Calculated properties

Formula & Case & Method & Remark & Result \\
\hline
aqueous-phase hydrolysis of the Si-O linkage by water in the SiF3-OSi(OH)F2 cluster representing SiO2 & 3 further explicit waters, in pure water, associative path & PBE0-D3(BJ)/SMD//B3LYP-D4 & this method missed its lab check & Gibbs energy of the reactant complex relative to the separated reactants (25 °C) 11.9 kJ/mol; Gibbs energy of the first intermediate relative to the separated reactants (adduct, 25 °C) -9.1 kJ/mol; Gibbs energy of the second transition state relative to the separated reactants (H transfer, 25 °C) -6.2 kJ/mol; Gibbs energy of the second intermediate relative to the separated reactants (adduct, 25 °C) -10.5 kJ/mol; Gibbs energy of the third transition state relative to the separated reactants (Si-O breaks and H transfer, 25 °C) 17.1 kJ/mol; Gibbs energy of the product complex relative to the separated reactants (25 °C) 3.6 kJ/mol \\
electron-induced dipolar dissociation of gaseous RuF2Cl2 into F⁻ and RuFCl2⁺ & - & ωB97M-V//ωB97X-D3(BJ) & not checked against measurements; a ground state's spin is unsure & thermochemical threshold energy at 0 K 9.76 eV \\
one Mo atom on free-standing monolayer 1H-MoS2 with a 21.8° tilt boundary of pentagons and heptagons, with Mo-Mo bonds & - & HSE06+rVV10 on r2SCAN+rVV10 geometries & not checked against measurements; leaving the opening costs more & barrier to pass through the sheet from where it lands 0.49 eV \\
amorphous SiO2 with 4.1×10¹⁴ OH/cm² & reaction [C2H3O2]* + Mo(NMe2)4 → NMe2* + [C2H3O2]Mo(NMe2)3 (Mo(NMe2)4 = tetrakis(dimethylamido)molybdenum) at a full inhibitor layer of acetic acid (bound by AcOH + OH* → C2H3O2* + H2O; 3.4 per nm²), 1.45 nm² cell, gas at 10 Pa & transition-state theory on optB88-vdW//r2SCAN+rVV10 & not checked against measurements; one patch of a glass that a learned potential made; the slab has a lower form; with estimated vibrations & log10 of the rate constant of desorption of the gaseous product in s⁻¹ (250 °C) 10.3 \\